Computed values

Task: estimate the DD-PBE0 on HSE06 geometries result for Al on Zr's site in HfZrO4 [Pc] (polar orthorhombic phase, Hf and Zr in alternate (001) planes, charge 0, spin 1/2, about C1 symmetry, nucleus: Zr with 7 O at 2.00 to 2.47 Å, 2.47 Å from the atom with the most spin) (remark: a lower, rearranged state exists; the isotropic part is numerically unsure by about 3 MHz; the isotropic part lacks core polarization).
Answer: isotropic hyperfine parameter a for zirconium-91 5.09 MHz

Task: estimate the r²SCAN on HSE06 geometries result for an O interstitial in m-ZrO$_2$ (charge +1, spin 1/2, about C1 symmetry, nucleus: Zr with 8 O at 2.05 to 2.79 Å, 2.79 Å from the atom with the most spin) (remark: this charge is never the stable one; the isotropic part is numerically unsure by about 3 MHz; the isotropic part lacks core polarization; in a test radical the isotropic part was over 25% off the all-electron value).
Answer: isotropic hyperfine parameter a for zirconium-91 -4.61 MHz